Simulation summary

compound	symmetry	system	theory	remark	result
clean cubic TaN(100) in a distorted geometry	-	Hf atom (bonded to 4 N, and to N of the surface) of intact adsorbed Hf(NEtMe)4, adsorbed at a surface density of 0.65 × 10¹⁴ per cm²	r2SCAN on r2SCAN+rVV10 geometries	the thin slab distorts; the surface is metastable, as it has a lower form	net Bader charge of the hafnium atom in the ground state 2.30 e; atoms-in-molecules (AIM) charge on Hf with the core vacancy present and its charge counted 2.05 e; ΔN_Bader of the adsorbate (core-hole state minus ground state, overestimates charge transfer) 1.07
pristine monoclinic HfO2(001)	-	surface Hf atom (bonded to 4 O, and to O of the adsorbate; 0.9 Å below the adsorbate-free surface's top heavy atom) beside intact adsorbed H2O2, adsorbed at a surface density of 0.95 × 10¹⁴ per cm²	r2SCAN on r2SCAN+rVV10 geometries	the surface is metastable, as it has a lower form; at best metastable, as a reacted form is lower; a bond of the surface opens	net Bader charge of the hafnium atom in the ground state 2.54 e; atoms-in-molecules (AIM) charge on Hf with the core vacancy present and its charge counted 2.69 e
beta-Si3N4	-	hafnium-carbon pair (Hf_Si–C_Si), charge -2, atom: Hf with 5 N at 2.02 to 2.29 Å, part of the defect	DFT-r2SCAN	-	net Bader charge on Hf in the ground state 2.41 e
TiSi2	Cmcm	vacancy-mediated migration of hafnium, on the Ti site, paired with a V_Ti, axes a < c < b	DFT-r2SCAN	-	Bader charge on Hf at the saddle point 1.39 e; μ(Hf) at the transition state 0 μ_B; transition-state relaxation volume 10.6 Å³; minimum Hf-Si distance at the transition state 2.41 Å; minimum Hf-Ti distance at the transition state 3.09 Å
HfZrO4	Pc	hydrogen-lanthanum pair (H_i–La_Hf), polar orthorhombic, layer-by-layer Hf/Zr ordering on (001), defect charge 0	DFT-r2SCAN	-	QTAIM charge of a single Hf atom 4.1 Å away from the defect centre 2.65 e; QTAIM charge of a single O atom 4.7 Å away from the defect centre -1.34 e; QTAIM charge of a single O atom 4.9 Å away from the defect centre -1.33 e
Ru(0001), with a quarter layer of O in hcp hollows (2×2)	-	Hf atom (bonded to 4 N, and to O of the surface) of intact adsorbed Hf(NEtMe)4, coverage 0.57 per nm²	r2SCAN on r2SCAN+rVV10 geometries	-	net Bader charge of the hafnium atom in the ground state 2.39 e; atoms-in-molecules (AIM) charge on Hf with the core vacancy present and its charge counted 2.35 e; ΔN_Bader of the adsorbate (core-hole state minus ground state, overestimates charge transfer) 0.73
NiSi2	Fm-3m	vacancy-mediated migration of hafnium, occupying the Ni lattice site, associated with a missing Ni atom	DFT-r2SCAN	-	Bader charge on Hf at the saddle point 1.25 e; μ(Hf) at the transition state 0 μ_B; transition-state relaxation volume 13.5 Å³; minimum Hf-Si distance at the transition state 2.52 Å; minimum Hf-Ni distance at the transition state 2.75 Å
amorphous Si2N2O surface bearing 1.7 NH2, 3.4 OH and 3.4 NH nm⁻²	-	Hf atom (bonded to 4 Br, and to 2 N of the surface) of intact adsorbed HfBr4, adsorbed at a surface density of 0.85 × 10¹⁴ per cm²	r2SCAN on r2SCAN+rVV10 geometries	one small patch, and a learned potential made the glass; the surface is metastable, as it has a lower form	net Bader charge of the hafnium atom in the ground state 2.30 e; atoms-in-molecules (AIM) charge on Hf with the core vacancy present and its charge counted 2.21 e; ΔN_Bader of the adsorbate (core-hole state minus ground state, overestimates charge transfer) 0.22
bare Ge(100) in the p(2×2) buckled-dimer reconstruction	-	Hf atom (in C6H18HfN3; bonded to 2 N and 2 H, and to 2 Ge of the surface) of the adsorbed product of the step Hf(NMe2)3* → Hf(NMe2)2* + NMe2* (earlier: Hf(NMe2)4 dissociates at its bond to NMe2), adsorbed at a surface density of 0.78 × 10¹⁴ per cm²	r2SCAN on r2SCAN+rVV10 geometries	the product may have lower forms	net Bader charge of the hafnium atom in the ground state 1.96 e
hydroxyl-terminated bixbyite In2O3(111) with 3.4 bridging OH groups per square nanometer	-	Hf atom (in Cl3Hf; bonded to 3 Cl, and to 3 O of the surface) of reacted HfCl4 (split into Cl3Hf (on In and O) and Cl (on In)), adsorbed at a surface density of 0.56 × 10¹⁴ per cm²	r2SCAN on r2SCAN+rVV10 geometries	other products may be lower	net Bader charge of the hafnium atom in the ground state 2.51 e; atoms-in-molecules (AIM) charge on Hf with the core vacancy present and its charge counted 2.56 e; ΔN_Bader of the adsorbate (core-hole state minus ground state, overestimates charge transfer) 0.49
RuTi	Pm-3m	Hf migration by the vacancy mechanism, starting from Hf on Ru's site and a vacancy of Ru, whose lowest pair has Hf moved to Ti's site	DFT-r2SCAN	a structure wasn't relaxed in its final electronic state	Bader charge on Hf at the saddle point 1.30 e; μ(Hf) at the transition state 0.1 μ_B; transition-state relaxation volume 11.1 Å³; minimum Hf-Ru distance at the transition state 2.46 Å; minimum Hf-Ti distance at the transition state 2.76 Å
α-cristobalite SiO2(101) with 4.9 single silanols per nm²	-	Hf atom (in C4H11HfO2; bonded to H and 2 O, and to 2 O of the surface) of the adsorbed product of the step O-Hf(OEt)3* → O-HfH(OEt)2* + MeCH=O (earlier: Hf(OEt)4 monomer binds at O-H and loses OEt as EtOH), coverage 0.61 per nm²	r2SCAN on r2SCAN+rVV10 geometries	the product may have lower forms	net Bader charge of the hafnium atom in the ground state 2.48 e; atoms-in-molecules (AIM) charge on Hf with the core vacancy present and its charge counted 2.57 e; ΔN_Bader of the adsorbate (core-hole state minus ground state, overestimates charge transfer) 0.27
Hf at an W site in a-W2C	-	site average	DFT-r2SCAN	a learned potential made the glass	q_Bader(Hf) 1.58 e; Bader volume of Hf 12.2 Å³; magnetic moment of Hf 0 μ_B; separation of the hafnium atom from its closest neighbor 2.27 Å
Ag	Fm-3m	Hf solute atom at an Ag lattice site, coherent TB on (111),	r2SCAN (VASP)	-	Bader charge of Hf at the site nearest the fault plane 1.6 e; d_min(Hf–Ag) at the site closest to the fault plane 2.909 Å; Hf off-site displacement (site nearest the fault plane) 0.00 Å; QTAIM charge of Hf at a site remote from the fault 1.6 e; distance from Hf to its nearest Ag neighbor in the bulk-like region far from the fault 2.908 Å; off-site shift Δr(Hf) at a site remote from the fault 0.00 Å